| compound | system | functional | remark | log10 of the rate of crossing the barrier in s⁻¹ (from the gas at 1 Torr, per free site, 25 °C) | log10 of the rate of crossing the barrier in s⁻¹ (from the gas at 1 Torr, per free site, 250 °C) | log10 of the rate of crossing the barrier in s⁻¹ (from the gas at 1 Torr, per free site, 600 °C) |
|---|---|---|---|---|---|---|
| (0001) surface of α-quartz SiO$_2$ with 9.7 F per nm² | etch step (*O)2SiF2 + Cl(g) → (*O)SiClF2 + *O• (Cl• breaking the Si-O back bond, from the Si side), 1.44 nm² supercell | transition-state theory on HSE06-D3(BJ)//r2SCAN+rVV10 | this method missed its lab check on barriers; semilocal DFT tends to lower or remove radicals' barriers; without the halogen atom's spin-orbit coupling | -20.3 | -9.7 | -3.9 |